| Compound | Space group | Case | Theory | Remark | Result | experiment |
|---|---|---|---|---|---|---|
| AlSnO<sub>3</sub> | No. 162 | gap: HSE06 | the Bethe-Salpeter equation (on r2SCAN's bands) | - | lowest singlet exciton binding energy from the Bethe–Salpeter equation 0.335 eV; first bright exciton energy above S<sub>1</sub> 0.000 meV; energy difference ΔE between the first non-dark singlet state and the lowest singlet state 0.000 meV; total oscillator strength of the first bright excitonic transition 1.09 per nm³; polarization-maximized oscillator strength of the lowest bright excitonic transition 3.3 per nm³ | - |
| Mg<sub>4</sub>CdSe<sub>5</sub> | No. 36 | - | r2SCAN+rVV10 | - | mass density 3.79 g cm⁻³; signed distance to the hull of all other phases (positive above) 13 meV atom⁻¹; cohesion energy 3.51 eV atom⁻¹ | - |
| Sc<sub>3</sub>TiNi<sub>4</sub> | No. 123 | - | r2SCAN meta-GGA | - | K<sub>0</sub> 127 GPa | - |
| Cd<sub>31</sub>CrO<sub>16</sub>Te<sub>16</sub> | No. 5 | - | r2SCAN meta-GGA | - | average volume per atom 23.6 Å³ per atom | - |
| Nb<sub>3</sub>SiC | No. 63 | silicon self-interstitial | r2SCAN meta-GGA | - | change in the cell's net magnetic moment due to a single silicon interstitial 0.00 μ_B | - |
| TeSe | No. 152 | (10-11)-oriented surface | r2SCAN+rVV10 | - | surface energy 0.26 J m⁻² | - |
| La<sub>3</sub>Pd<sub>4</sub>As<sub>4</sub> | No. 71 | - | r2SCAN meta-GGA | - | mass density 8.11 g cm⁻³; signed distance to the hull of all other phases (positive above) 35 meV atom⁻¹; cohesion energy 4.80 eV atom⁻¹; Fermi-level density of states 0.35 per eV per atom | - |
| CoP<sub>2</sub> (cobalt diphosphide) | No. 14 | without spin polarization | r2SCAN meta-GGA | - | mass density 5.17 g cm⁻³; cohesion energy 4.35 eV atom⁻¹ | CoP2 (monoclinic, P21/c): density 5.08 g/cm³ (300 K) |
| Hf<sub>4</sub>PdCu | No. 65 | - | r2SCAN meta-GGA | - | elongation of the Wulff shape 1.01; Wulff shape flatness 1.1; Wulff-shape surface energy Σγ_hkl A<sub>hkl</sub>/ΣA_hkl 1.926 J m⁻²; energy of formation of a 5 nm nanocrystal -0.039 eV atom⁻¹; equilibrium morphology sphericity 0.95 | - |
| LuZrN<sub>2</sub> | No. 166 | (10-14)-oriented surface | r2SCAN meta-GGA | - | surface energy 1.46 J m⁻² | - |
| Ni<sub>3</sub>InN | No. 221 | - | r2SCAN meta-GGA | - | ΔH<sub>f</sub> -0.13 eV atom⁻¹ | - |
| Ce2NiRh3 | R-3m | (20-25) surface | r2SCAN meta-GGA | - | workfunction 3.10 eV | - |
| Ti<sub>5</sub>Rh<sub>6</sub>Al | No. 71 | (013)-oriented surface | r2SCAN meta-GGA | - | workfunction 3.56 eV | - |
| LiCu<sub>2</sub>TaSe<sub>4</sub> | No. 111 | (001)-oriented surface | r2SCAN meta-GGA | - | VBM depth below vacuum 3.79 eV | - |
| Sc<sub>2</sub>OsAl | No. 123 | - | r2SCAN+rVV10 | - | K<sub>0</sub> 120 GPa | - |
| AuCu3-type YIn<sub>3</sub> | - | (221)-oriented surface | r2SCAN meta-GGA | - | surface energy 0.84 J m⁻² | - |
| K2MgO2 | Ibam | - | r2SCAN meta-GGA | - | average volume per atom 16.8 Å³ per atom | - |
| NiGeO<sub>3</sub> | No. 148 | (0001)-oriented surface | r2SCAN meta-GGA | - | VBM depth below vacuum 5.34 eV | - |
| Pb<sub>7</sub>GaZr<sub>8</sub>O<sub>24</sub> | No. 1 | - | B3LYP | the magnetic order is undecided | net magnetic moment μ 0.03 Bohr magnetons per atom | - |
| FeTe (iron telluride) | No. 119 | - | r2SCAN+rVV10 | - | mass density 5.53 g cm⁻³; cohesion energy 3.62 eV atom⁻¹ | FeTe (P4/nmm): density 6.8 g/cm³, cohesive energy 650 kJ/mol (heats of formation) |
| cubic BaFeO3 | Pm-3m | (211) surface | r2SCAN meta-GGA | - | E<sub>ad</sub> (intact NH<sub>3</sub>, r2SCAN) -0.69 eV | - |
| TlTb<sub>5</sub>Te<sub>4</sub> | No. 87 | copper in an interstitial position | r2SCAN+rVV10 | 4f moments left out | E<sub>bind</sub> (single Cu interstitial) -1.22 eV; volume change on inserting one Cu atom 10.3 Å3; change in the cell's net magnetic moment due to a single copper interstitial 0.00 μ_B | - |
| spinel sodium tungstate | - | - | r2SCAN0 | - | net magnetic moment μ 0.00 Bohr magnetons per atom | - |
| Ti<sub>2</sub>NbGe<sub>2</sub> | No. 127 | - | r2SCAN meta-GGA | - | average volume per atom 16.2 Å³ per atom | - |